amorphous Fe61B21P18 by r2SCAN (remark: a learned potential made the glass) => harmonic vibrational heat capacity per unit mass at 500 K 0.553 J/(g K), harmonic vibrational heat capacity per unit mass at 600 K 0.564 J/(g K)
amorphous Si79Al21 oxide by r2SCAN+rVV10 (remark: a learned potential made the glass) => harmonic vibrational heat capacity per unit mass at 100 K 0.262 J/(g K), harmonic vibrational heat capacity per unit mass at 150 K 0.415 J/(g K), harmonic vibrational heat capacity per unit mass at 200 K 0.545 J/(g K), harmonic vibrational heat capacity per unit mass at 250 K 0.654 J/(g K), harmonic vibrational heat capacity per unit mass at 300 K 0.745 J/(g K), harmonic vibrational heat capacity per unit mass at 400 K 0.884 J/(g K)
amorphous As26Se41Te33 by r2SCAN+rVV10 (remark: a learned potential made the glass) => harmonic vibrational heat capacity per unit mass at 100 K 0.201 J/(g K), harmonic vibrational heat capacity per unit mass at 150 K 0.231 J/(g K), harmonic vibrational heat capacity per unit mass at 200 K 0.244 J/(g K), harmonic vibrational heat capacity per unit mass at 250 K 0.251 J/(g K), harmonic vibrational heat capacity per unit mass at 300 K 0.256 J/(g K), harmonic vibrational heat capacity per unit mass at 400 K 0.260 J/(g K)
amorphous Zn40In34Sn26 oxide by r2SCAN+rVV10 (remark: a learned potential made the glass) => harmonic vibrational heat capacity per unit mass at 100 K 0.182 J/(g K), harmonic vibrational heat capacity per unit mass at 150 K 0.263 J/(g K), harmonic vibrational heat capacity per unit mass at 200 K 0.325 J/(g K), harmonic vibrational heat capacity per unit mass at 250 K 0.370 J/(g K), harmonic vibrational heat capacity per unit mass at 300 K 0.402 J/(g K), harmonic vibrational heat capacity per unit mass at 400 K 0.441 J/(g K)